Relaxed structures from a DFT study of these cases:
- N on O's site with added H near the interface of amorphous Al2O3 on amorphous In3GaZn2O8
- N on O's site near the interface of amorphous Al2O3 on amorphous In3GaZn2O8

They can include metastable forms and reference structures, such as a clean host or a free molecule. Learned potentials proposed many of the starting structures, and made any amorphous part.

A periodic cell (Al52Ga10HIn30NO157Zn20, charge -2), relaxed in r2SCAN:
271
Lattice="11 0 0 0 11 0 0 0 26.1985" pbc="T T T"
O 7.54 9.489 0.238
O 0.323 10.084 0.198
In 8.194 3.545 0.398
O 5.489 7.17 0.583
In 2.511 3.711 0.664
Zn 3.597 0.324 0.783
Zn 7.001 0.281 0.825
O 9.194 5.219 0.933
Ga 5.676 5.275 1.033
O 5.93 3.192 1.138
In 3.42 7.464 1.116
O 1.278 7.74 1.141
In 9.391 9.116 1.109
O 3.802 5.215 1.399
In 0.067 6.017 1.427
O 9.112 2.227 1.666
Zn 10.995 2.293 1.678
O 3.237 9.669 1.747
O 3.243 2.012 1.914
Zn 1.293 9.752 2
O 0.977 3.901 2.251
O 5.851 0.142 2.369
O 9.436 7.475 2.395
O 0.821 0.72 2.647
O 8.845 10.534 2.575
O 6.486 5.652 2.711
Zn 8.414 5.738 2.664
In 5.285 2.113 2.801
O 3.905 7.241 3.166
Zn 4.099 5.192 3.415
Ga 2.306 1.501 3.503
Zn 8.827 2.728 3.503
O 0.569 6.467 3.565
In 4.233 9.437 3.599
O 0.223 9.37 3.657
Ga 10.232 10.973 3.733
O 7.122 1.97 3.936
O 9.368 4.524 3.929
Ga 10.19 7.672 4.128
O 6.15 8.925 4.093
In 7.23 10.715 4.133
O 4.692 3.536 4.191
O 3.622 0.408 4.253
In 0.615 4.383 4.288
Zn 2.282 7.102 4.34
O 10.04 1.58 4.58
In 6.391 6.91 4.56
O 2.635 5.265 4.814
O 1.768 2.548 4.913
O 8.496 7.162 4.99
O 2.928 8.73 5.194
O 8.973 10.247 5.442
Zn 1.14 9.388 5.471
In 6.313 2.888 5.636
O 6.8 5.013 5.64
O 10.818 7.995 5.901
O 6.348 0.43 5.974
In 8.917 5.043 6.007
Zn 4.321 0.474 6.071
In 3.159 3.868 6.176
O 0.014 4.847 6.186
O 5.207 7.038 6.296
In 9.237 1.125 6.488
Zn 1.201 1.568 6.625
O 4.537 2.359 6.602
O 8.13 2.992 6.731
In 8.929 8.425 6.862
O 1.012 10.654 6.865
In 3.812 8.198 7.22
Zn 5.864 5.54 7.305
Zn 0.438 6.416 7.275
O 10.64 2.084 7.595
O 9.286 6.432 7.63
O 4.29 10.28 7.63
O 2.183 2.833 7.735
N 1.822 7.737 7.915
In 6.434 10.771 8.021
O 4.186 4.74 8.056
O 7.277 8.816 8.067
O 8.391 0.571 8.333
Ga 0.991 9.431 8.271
In 4.042 2.593 8.722
H 0.592 5.235 8.693
O 5.993 1.75 8.848
In 7.811 2.792 8.855
O 6.819 4.874 8.888
O 10.191 9.195 8.88
In 0.414 3.405 8.998
Zn 8.62 5.651 9.252
O 4.565 8.048 9.364
Zn 2.161 7.168 9.705
O 9.349 3.911 9.776
O 1.762 9.915 9.87
In 3.888 10.085 9.88
In 4.916 5.223 10.043
In 6.63 8.257 10.033
In 9.401 0.101 10.088
O 3.386 1.141 10.077
O 6.032 10.329 10.232
O 10.805 1.566 10.424
Ga 10.199 8.08 10.421
O 1.927 3.653 10.475
O 8.535 7.223 10.466
Zn 1.49 0.712 10.575
O 4.761 3.274 10.734
Zn 6.008 1.519 10.867
O 7.993 1.61 10.868
O 0.55 6.966 10.883
O 3.222 6.255 11.029
O 6.074 6.457 11.252
Ga 3.15 2.704 11.594
O 9.859 9.556 11.569
In 9.344 2.896 11.782
In 1.485 5.226 11.898
O 3.731 9.542 12.024
Zn 7.923 6.307 12.155
In 4.483 7.499 12.219
O 2.157 1.281 12.354
O 10.857 4.024 12.514
O 6.27 8.632 12.6
O 5.297 1.268 12.685
O 8.073 4.486 12.697
Zn 5.501 10.382 12.735
O 2.965 4.032 12.895
O 10.053 1.408 13.339
Ga 9.931 8.952 13.309
O 8.707 7.543 13.528
Ga 0.879 1.442 13.607
In 2.441 9.457 13.62
O 0.62 8.363 13.794
O 3.44 7.528 13.981
O 0.971 5.609 14.143
Ga 5.902 2.031 14.208
Al 10.976 4.194 14.239
O 5.706 3.883 14.285
Al 7.529 4.165 14.325
Zn 3.891 4.522 14.372
O 7.704 2.38 14.549
In 7.125 8.527 14.526
O 1.308 10.931 14.582
O 6.336 10.459 14.662
O 0.95 2.845 14.795
O 9.4 9.908 14.834
Al 0.763 7.075 14.993
In 9.19 1.062 15.227
O 9.519 4.422 15.265
O 7.311 5.653 15.402
O 3.082 9.386 15.714
Al 3.658 7.643 15.821
O 5.248 1.566 15.944
O 4.057 5.771 15.903
O 10.227 7.239 15.91
O 5.637 7.676 15.914
Al 8.967 5.991 16.032
Al 6.156 0.062 16.282
O 3.012 3.527 16.325
O 1.951 6.919 16.258
Al 9.766 8.951 16.312
Al 1.827 10.514 16.254
Al 5.774 5.848 16.394
Al 1.256 2.634 16.553
O 8.086 8.425 16.621
Al 2.382 5.202 16.686
O 7.841 0.373 16.798
O 10.415 2.036 16.756
O 2.087 1.122 16.885
O 0.287 9.723 16.94
Al 4.54 2.864 16.963
O 0.661 4.336 17.049
O 5.718 4.187 17.249
Al 9.779 3.627 17.291
O 5.501 9.85 17.386
Al 6.534 8.278 17.473
O 8.883 5.21 17.632
O 8.035 2.904 17.783
O 3.88 7.754 17.871
O 6.595 6.425 17.969
Al 7.251 4.458 18.126
O 2.591 10.252 18.238
Al 7.911 1.252 18.324
Al 4.091 9.41 18.337
O 2.546 5.32 18.45
O 4.201 2.034 18.463
Al 2.539 1.133 18.714
Al 0.829 9.64 18.673
O 1.435 2.592 18.774
Al 2.697 6.984 18.932
Al 1.079 4.398 19.049
O 10.197 3.524 19.138
O 6.463 0.64 19.161
O 1.313 8.021 19.162
O 6.808 8.576 19.236
O 10.136 9.125 19.276
O 9.305 0.915 19.366
O 0.028 5.793 19.437
O 0.772 0.238 19.54
Al 10.866 1.883 19.483
Al 7.183 6.844 19.687
O 7.461 4.76 19.878
Al 9.413 5.066 19.893
Al 10.638 7.469 19.903
Al 5.06 1.576 19.972
O 8.895 6.841 20.027
O 4.511 9.396 20.137
Al 6.354 10.031 20.274
Al 9.449 10.387 20.26
O 3.32 0.918 20.414
O 3.394 6.821 20.549
O 1.794 4.343 20.893
O 5.896 6.431 20.863
O 5.882 2.868 20.97
O 7.941 10.241 21.067
O 0.405 1.94 21.242
Al 6.104 4.673 21.31
Al 4.789 7.801 21.301
Al 0.924 0.231 21.45
O 5.541 0.399 21.377
O 2.038 9.854 21.533
Al 3.759 10.512 21.479
O 9.803 4.67 21.597
Al 2.899 5.527 21.629
O 0.109 7.471 21.621
O 10.381 10.443 21.733
O 6.132 8.816 21.968
Al 1.317 3.131 22.081
O 4.319 4.604 22.189
Al 6.472 1.709 22.309
Al 1.659 8.19 22.387
Al 0.06 5.788 22.506
O 3.581 8.31 22.585
O 8.133 2.321 22.68
Al 7.509 9.609 22.655
O 7.142 4.886 22.822
O 1.839 6.329 22.794
O 2.715 2.448 22.994
Al 8.789 4.141 22.958
O 0.577 4.068 23.336
O 3.942 10.943 23.285
O 0.985 0.456 23.419
Al 10.403 10.025 23.427
Al 4.094 3.435 23.508
O 8.93 8.927 23.465
O 6.972 0.109 23.553
O 5.538 2.422 23.677
O 9.744 5.918 23.735
Al 2.617 0.895 23.878
O 0.702 8.84 23.855
O 4.94 6.447 24.04
Al 6.489 5.782 24.228
Al 4.086 7.917 24.217
Al 8.527 1.561 24.26
Al 9.178 7.403 24.419
Al 5.366 10.812 24.35
O 9.795 0.351 24.555
O 9.3 3.376 24.588
O 7.482 7.138 24.839
O 5.331 9.109 24.814
Al 0.029 3.846 24.983
O 3.942 3.396 25.289
O 2.756 8.056 25.341
Al 0.501 0.613 25.361
O 2.319 0.629 25.552
O 7.411 1.805 25.63
Al 5.62 2.585 25.589
O 6.521 4.621 25.562
Al 0.962 8.429 25.628
O 5.131 0.779 25.811
O 10.202 7.802 25.782
Al 6.491 8.236 25.843
O 0.411 2.327 25.878
O 0.978 4.957 25.969

A periodic cell (Al52Ga10HIn30NO157Zn20), relaxed in r2SCAN:
271
Lattice="11 0 0 0 11 0 0 0 26.1985" pbc="T T T"
O 7.536 9.475 0.237
O 0.323 10.063 0.2
In 8.231 3.522 0.385
In 2.533 3.746 0.64
O 5.542 7.159 0.627
Zn 6.941 0.24 0.814
Zn 3.587 0.325 0.757
O 9.185 5.199 1.014
Ga 5.715 5.264 1.042
In 3.462 7.459 1.1
In 9.386 9.109 1.083
O 5.947 3.188 1.159
O 1.307 7.73 1.153
O 3.835 5.223 1.399
In 0.058 6.039 1.413
Zn 0.026 2.407 1.619
O 9.158 2.235 1.695
O 3.259 9.68 1.746
O 3.276 2.029 1.895
Zn 1.318 9.689 1.963
O 1.01 3.966 2.266
O 5.862 0.101 2.427
O 9.419 7.498 2.421
O 0.838 0.763 2.539
O 8.845 10.519 2.574
Zn 8.414 5.743 2.72
In 5.308 2.095 2.8
O 6.474 5.625 2.781
O 3.933 7.267 3.162
Ga 2.317 1.487 3.427
Zn 4.154 5.23 3.391
Ga 10.315 0.074 3.527
Zn 8.852 2.737 3.515
O 0.559 6.521 3.601
O 0.24 9.434 3.645
In 4.284 9.466 3.572
O 7.139 1.985 3.932
O 9.396 4.519 4.004
Ga 10.176 7.736 4.134
O 4.689 3.53 4.202
O 6.154 8.929 4.205
In 7.277 10.698 4.16
O 3.623 0.44 4.258
In 0.605 4.454 4.297
Zn 2.305 7.136 4.299
O 10.02 1.513 4.583
In 6.408 6.907 4.609
O 1.713 2.508 4.84
O 2.649 5.285 4.788
O 8.52 7.134 5.034
O 2.955 8.755 5.183
Zn 1.169 9.463 5.419
In 6.38 2.892 5.647
O 8.868 10.168 5.583
O 6.817 5.013 5.739
In 3.186 3.683 5.882
O 10.832 8.077 5.898
O 6.368 0.49 5.986
Zn 4.359 0.484 6.054
In 8.959 5.041 6.065
O 0.084 4.865 6.275
O 5.209 7.013 6.358
In 9.221 1.057 6.476
Zn 1.244 1.549 6.588
O 4.595 2.404 6.643
O 8.19 2.98 6.75
In 8.916 8.426 6.911
O 1.17 10.639 6.901
Zn 0.512 6.549 7.067
In 3.829 8.257 7.192
Zn 5.973 5.644 7.415
O 10.676 2.002 7.537
O 4.313 10.312 7.624
O 2.199 2.95 7.65
O 9.353 6.434 7.672
N 1.872 7.667 7.917
In 6.449 10.766 8.015
O 7.266 8.799 8.144
Ga 1.014 9.374 8.248
O 4.181 4.858 8.29
H 3.296 5.252 8.275
O 8.39 0.58 8.355
In 4.003 2.548 8.704
O 10.214 9.184 8.85
O 5.98 1.765 8.857
In 7.83 2.767 8.855
O 6.815 4.844 8.963
In 0.409 3.075 9.094
Zn 8.661 5.632 9.28
O 4.545 8.108 9.406
O 9.465 3.881 9.697
Zn 2.291 7.355 9.789
O 1.809 9.707 9.902
In 3.929 10.123 9.896
O 3.223 1.116 9.996
In 9.346 0.048 10.108
In 6.631 8.297 10.121
O 6.056 10.392 10.224
In 5.024 5.134 10.307
O 10.84 1.424 10.415
O 1.892 3.75 10.363
Ga 10.215 8.057 10.387
O 8.551 7.21 10.464
Zn 1.456 0.451 10.68
O 4.678 3.176 10.713
O 0.559 6.9 10.743
O 8.007 1.639 10.842
Zn 6.025 1.471 10.878
O 3.275 6.279 11.075
O 6.115 6.492 11.342
O 9.882 9.534 11.542
Ga 3.036 2.698 11.553
In 9.309 2.893 11.83
In 1.482 5.289 11.881
O 3.733 9.598 12.053
Zn 7.984 6.324 12.18
O 2.096 1.283 12.332
In 4.5 7.557 12.267
O 10.888 3.993 12.437
O 8.016 4.467 12.595
O 6.301 8.698 12.557
O 5.299 1.291 12.683
O 2.949 4.042 12.832
Zn 5.479 10.415 12.827
O 10.024 1.395 13.32
Ga 9.929 8.978 13.31
O 8.709 7.569 13.513
Ga 0.843 1.439 13.623
In 2.439 9.47 13.656
O 0.621 8.371 13.751
O 3.431 7.546 13.991
O 0.947 5.644 14.056
Ga 5.884 2.088 14.2
O 5.7 3.932 14.227
Al 10.969 4.214 14.166
Al 7.559 4.202 14.282
Zn 3.858 4.504 14.358
O 7.695 2.406 14.502
In 7.122 8.518 14.537
O 1.298 10.945 14.594
O 6.314 10.439 14.676
O 0.937 2.875 14.757
O 9.397 9.923 14.828
O 9.454 4.495 15.043
Al 0.748 7.084 14.962
In 9.144 1.073 15.226
O 7.289 5.702 15.342
O 3.062 9.391 15.725
Al 3.644 7.645 15.841
O 5.232 1.582 15.919
O 4.045 5.772 15.89
O 10.21 7.25 15.873
O 5.62 7.687 15.911
Al 8.965 5.978 15.961
O 1.928 6.904 16.228
Al 6.127 0.071 16.286
O 2.999 3.533 16.293
Al 9.755 8.957 16.313
Al 1.815 10.524 16.28
Al 5.769 5.853 16.367
Al 1.227 2.647 16.519
O 8.07 8.456 16.61
O 10.385 2.06 16.707
Al 2.371 5.202 16.687
O 7.812 0.391 16.791
O 2.058 1.144 16.886
O 0.274 9.725 16.944
Al 4.527 2.873 16.955
O 0.634 4.327 17.042
O 5.726 4.185 17.209
Al 9.766 3.588 17.387
O 5.482 9.854 17.389
O 8.874 5.169 17.538
Al 6.526 8.284 17.472
O 8.025 2.89 17.821
O 3.856 7.757 17.862
O 6.6 6.42 17.95
Al 7.247 4.461 18.108
O 2.577 10.262 18.225
Al 7.897 1.234 18.34
Al 4.075 9.412 18.342
O 2.535 5.315 18.444
O 4.194 2.043 18.455
Al 2.529 1.144 18.715
Al 0.817 9.632 18.68
O 1.415 2.589 18.802
Al 2.694 6.977 18.94
Al 1.087 4.391 19.073
O 6.449 0.624 19.167
O 10.178 3.508 19.183
O 1.309 8.012 19.162
O 6.801 8.569 19.235
O 10.13 9.11 19.278
O 9.305 0.898 19.366
O 0.016 5.772 19.446
Al 10.864 1.868 19.53
O 0.767 0.224 19.56
Al 7.183 6.836 19.679
O 7.468 4.764 19.864
Al 9.407 5.058 19.948
Al 10.637 7.456 19.908
Al 5.054 1.573 19.968
O 8.894 6.83 20.03
O 4.506 9.39 20.139
Al 6.352 10.022 20.282
Al 9.449 10.37 20.265
O 3.326 0.912 20.405
O 3.399 6.809 20.548
O 1.808 4.334 20.897
O 5.901 6.425 20.863
O 5.882 2.868 20.964
O 7.94 10.232 21.072
O 0.407 1.923 21.274
Al 6.104 4.671 21.31
Al 4.792 7.797 21.293
O 5.541 0.397 21.389
Al 0.92 0.21 21.464
O 2.048 9.845 21.548
Al 3.764 10.512 21.481
O 9.801 4.655 21.632
Al 2.909 5.521 21.639
O 0.116 7.451 21.624
O 10.379 10.421 21.742
O 6.13 8.813 21.974
Al 1.34 3.116 22.083
O 4.329 4.6 22.205
Al 6.467 1.714 22.297
Al 1.666 8.172 22.389
Al 0.075 5.774 22.524
O 3.589 8.285 22.586
O 8.132 2.296 22.687
Al 7.521 9.588 22.658
O 7.146 4.867 22.825
O 1.852 6.321 22.805
O 2.73 2.424 22.998
Al 8.779 4.092 22.968
O 0.608 4.06 23.333
O 3.948 10.925 23.297
O 0.979 0.43 23.435
Al 10.411 10.006 23.435
Al 4.104 3.418 23.511
O 8.938 8.906 23.478
O 7.003 0.093 23.579
O 5.548 2.402 23.687
O 9.789 5.898 23.776
Al 2.615 0.871 23.878
O 0.704 8.813 23.862
O 4.952 6.431 24.096
Al 6.503 5.76 24.235
Al 4.096 7.905 24.213
Al 8.482 1.48 24.254
Al 9.2 7.383 24.426
Al 5.377 10.798 24.351
O 9.792 0.323 24.572
O 9.301 3.366 24.597
O 7.504 7.111 24.845
O 5.339 9.095 24.821
Al 0.028 3.855 24.96
O 3.961 3.39 25.295
O 2.772 8.05 25.35
Al 0.494 0.608 25.361
O 2.313 0.62 25.555
Al 5.64 2.585 25.596
O 6.545 4.596 25.573
Al 0.976 8.409 25.623
O 7.417 1.786 25.656
O 5.15 0.762 25.829
O 10.219 7.763 25.81
Al 6.505 8.21 25.831
O 0.424 2.335 25.857
O 0.969 4.959 25.972

A periodic cell (Al52Ga10HIn30NO157Zn20), relaxed in r2SCAN:
271
Lattice="11 0 0 0 11 0 0 0 26.1985" pbc="T T T"
O 0.339 10.072 0.207
O 7.538 9.46 0.254
In 8.232 3.505 0.39
In 2.544 3.717 0.627
O 5.532 7.16 0.627
Zn 6.923 0.218 0.808
Zn 3.578 0.315 0.768
O 9.267 5.151 0.974
Ga 5.713 5.256 1.027
O 5.957 3.165 1.135
In 3.462 7.452 1.119
In 9.407 9.11 1.071
O 1.318 7.733 1.154
O 3.838 5.206 1.411
In 0.12 6.014 1.425
Zn 0.03 2.411 1.625
O 9.163 2.203 1.687
O 3.27 9.659 1.751
O 3.276 2.013 1.902
Zn 1.331 9.712 1.967
O 1.045 3.956 2.272
O 5.844 0.044 2.443
O 9.486 7.47 2.373
O 0.847 0.79 2.567
O 8.855 10.472 2.604
O 6.561 5.608 2.694
Zn 8.491 5.712 2.674
In 5.319 2.078 2.768
O 3.963 7.244 3.189
Zn 4.045 5.111 3.4
Ga 10.331 0.063 3.533
Ga 2.313 1.558 3.476
Zn 8.86 2.695 3.513
O 0.612 6.508 3.621
In 4.243 9.452 3.603
O 0.281 9.432 3.65
O 7.15 1.935 3.903
O 9.435 4.479 3.967
Ga 10.207 7.715 4.09
O 4.692 3.475 4.17
In 7.237 10.689 4.165
O 3.521 0.376 4.267
In 0.626 4.427 4.321
Zn 2.366 7.114 4.391
In 6.369 6.822 4.465
O 6.047 8.939 4.471
O 10.033 1.491 4.605
O 2.632 5.253 4.823
O 1.751 2.575 4.909
O 8.473 7.112 4.919
O 3.007 8.703 5.338
Zn 1.196 9.42 5.439
In 6.303 2.827 5.606
O 6.83 4.924 5.617
O 8.8 10.181 5.574
O 10.753 8.081 5.862
O 6.312 0.531 5.985
Zn 4.274 0.569 6.021
In 8.903 4.951 6.012
O 5.09 6.735 6.143
In 3.115 3.916 6.242
O 0.015 4.825 6.294
In 9.202 1.04 6.49
Zn 1.168 1.582 6.557
O 4.498 2.411 6.629
O 8.121 2.927 6.74
In 8.756 8.395 6.744
O 1.039 10.658 6.865
In 4.639 8.459 7.014
Zn 0.207 6.525 7.129
H 2.249 7.656 7.205
Zn 5.868 5.374 7.279
O 10.605 2.033 7.551
O 9.198 6.444 7.596
O 4.315 10.414 7.615
O 2.11 2.844 7.761
O 6.921 8.736 7.807
N 1.55 7.653 7.944
In 6.431 10.895 8.044
O 4.166 4.711 8.092
Ga 0.877 9.451 8.244
O 8.378 0.558 8.385
In 3.992 2.56 8.728
O 5.975 1.804 8.932
In 7.832 2.806 8.854
O 6.821 4.837 8.91
O 10.094 9.224 8.871
In 0.384 3.078 9.121
O 4.463 8.048 9.15
Zn 8.61 5.641 9.26
O 9.455 3.918 9.715
Zn 2.251 7.334 9.697
In 6.56 8.204 9.912
O 1.766 9.732 9.854
In 3.898 10.072 9.853
O 3.296 1.076 10.002
In 4.836 5.228 10.044
In 9.319 0.083 10.169
O 6.064 10.238 10.158
O 10.848 1.421 10.426
O 1.838 3.805 10.407
O 8.473 7.256 10.396
Ga 10.151 8.094 10.393
Zn 1.508 0.506 10.657
O 4.627 3.283 10.745
O 0.486 6.924 10.71
Zn 5.969 1.68 10.934
O 7.976 1.688 10.861
O 3.205 6.35 11.027
O 6.019 6.508 11.162
Ga 2.995 2.826 11.591
O 9.845 9.548 11.572
In 9.261 2.947 11.863
In 1.408 5.362 11.89
O 3.736 9.541 12.001
Zn 7.867 6.399 12.145
O 2.113 1.359 12.321
In 4.49 7.491 12.293
O 10.856 4.009 12.461
O 7.979 4.544 12.614
O 5.325 1.248 12.687
O 6.253 8.596 12.661
Zn 5.516 10.366 12.777
O 2.905 4.161 12.862
O 10.02 1.404 13.313
Ga 9.919 8.973 13.329
O 8.698 7.567 13.508
Ga 0.841 1.459 13.604
In 2.452 9.462 13.633
O 0.618 8.388 13.763
O 3.402 7.529 14.001
O 0.892 5.676 14.061
Ga 5.894 2.057 14.209
O 5.681 3.904 14.243
Al 10.955 4.225 14.19
Al 7.526 4.219 14.289
Zn 3.857 4.514 14.383
O 7.703 2.419 14.473
In 7.125 8.525 14.576
O 1.326 10.96 14.56
O 6.335 10.467 14.67
O 0.935 2.884 14.758
O 9.395 9.93 14.843
Al 0.737 7.106 14.982
O 9.445 4.483 15.089
In 9.146 1.083 15.221
O 7.275 5.705 15.363
O 3.062 9.394 15.712
O 5.24 1.584 15.931
O 4.041 5.782 15.912
O 10.196 7.265 15.889
Al 3.637 7.649 15.852
O 5.612 7.693 15.934
Al 8.957 5.985 15.976
O 1.92 6.909 16.241
Al 6.135 0.072 16.29
O 3.001 3.539 16.295
Al 9.749 8.972 16.333
Al 1.818 10.534 16.256
Al 5.761 5.866 16.395
Al 1.228 2.651 16.519
O 8.063 8.469 16.63
O 10.388 2.064 16.708
Al 2.366 5.207 16.696
O 7.819 0.401 16.793
O 2.061 1.148 16.877
O 0.282 9.736 16.934
Al 4.53 2.879 16.957
O 0.636 4.336 17.036
O 5.723 4.193 17.224
Al 9.766 3.603 17.37
O 5.483 9.861 17.395
Al 6.518 8.289 17.489
O 8.874 5.187 17.561
O 8.028 2.901 17.814
O 3.851 7.766 17.868
O 6.598 6.427 17.968
Al 7.248 4.467 18.118
O 2.581 10.271 18.223
Al 7.901 1.246 18.34
Al 4.075 9.421 18.349
O 4.194 2.048 18.455
O 2.534 5.32 18.452
Al 2.532 1.148 18.709
Al 0.823 9.642 18.671
O 1.418 2.594 18.792
Al 2.691 6.983 18.945
Al 1.085 4.395 19.076
O 6.454 0.634 19.168
O 10.185 3.517 19.173
O 1.31 8.024 19.166
O 6.8 8.575 19.247
O 10.13 9.118 19.265
O 9.307 0.908 19.366
O 0.02 5.782 19.447
Al 10.867 1.876 19.523
O 0.769 0.23 19.555
Al 7.186 6.843 19.692
O 7.472 4.767 19.872
Al 9.411 5.066 19.941
Al 10.64 7.466 19.909
Al 5.056 1.58 19.967
O 8.898 6.839 20.037
O 4.507 9.395 20.143
Al 6.355 10.03 20.286
Al 9.454 10.378 20.261
O 3.326 0.918 20.405
O 3.402 6.813 20.549
O 1.809 4.336 20.898
O 5.904 6.428 20.872
O 5.887 2.869 20.966
O 7.946 10.239 21.071
O 0.411 1.928 21.267
Al 6.111 4.671 21.312
Al 4.795 7.801 21.297
O 5.542 0.4 21.386
Al 0.926 0.215 21.459
O 2.054 9.85 21.547
Al 3.767 10.519 21.479
O 9.806 4.659 21.626
Al 2.913 5.522 21.638
O 0.12 7.457 21.626
O 10.386 10.423 21.738
O 6.135 8.818 21.974
Al 1.341 3.118 22.085
O 4.334 4.601 22.203
Al 6.477 1.708 22.295
Al 1.674 8.175 22.389
Al 0.079 5.775 22.522
O 3.593 8.282 22.591
O 8.141 2.292 22.68
Al 7.529 9.59 22.655
O 7.154 4.863 22.826
O 1.855 6.321 22.804
O 2.735 2.429 22.997
Al 8.789 4.089 22.963
O 0.605 4.061 23.334
O 3.952 10.926 23.295
O 0.984 0.439 23.433
Al 10.42 10.006 23.432
Al 4.113 3.417 23.506
O 8.946 8.905 23.471
O 7.003 0.09 23.573
O 5.555 2.395 23.683
O 9.794 5.894 23.777
Al 2.621 0.875 23.875
O 0.721 8.823 23.861
O 4.963 6.425 24.099
Al 6.516 5.758 24.235
Al 4.101 7.896 24.218
Al 8.502 1.49 24.253
Al 5.381 10.79 24.346
Al 9.208 7.384 24.421
O 9.801 0.321 24.573
O 9.306 3.355 24.592
O 7.513 7.111 24.847
O 5.346 9.089 24.818
Al 0.03 3.867 24.967
O 3.977 3.383 25.29
Al 0.501 0.615 25.36
O 2.782 8.045 25.355
O 2.322 0.628 25.554
O 7.423 1.772 25.647
Al 5.648 2.565 25.585
O 6.562 4.602 25.577
Al 0.989 8.41 25.622
O 5.155 0.744 25.834
O 10.232 7.78 25.791
Al 6.505 8.203 25.831
O 0.431 2.342 25.859
O 1.009 4.956 25.962
